| Crystal | Space group | Theory | Remark | Formation energy referenced to the R3m phases of ScInTe2 and ScInSe2 [meV/atom] |
|---|---|---|---|---|
| Sc4In4Te3Se5 | #8 | MACE-MPA-0 (machine-learned potential) | doubtful: the cell and its end members may not have kept one structure | 4.158 |